Simulation summary

InGaZnO4 in the amorphous phase, O atom (bonded to 4 Zn; 3.13 Å from the defect) at an O vacancy (charge 0; the missing O was bonded to 1 In, 1 Ga and 1 Zn; nearest metals Ga at 1.7 Å, Zn at 1.8 Å, In at 2.4 Å, Zn at 3.2 Å and In at 3.4 Å) by r2SCAN meta-GGA (remark: not checked against measurements; a learned potential made the glass; with the core hole its sign may differ) -> initial-state O 1s binding-energy shift (relative to its element's mean in the defect-free film) 0.29 eV, initial-state O 1s binding-energy shift (relative to the same atom without the defect) 0.10 eV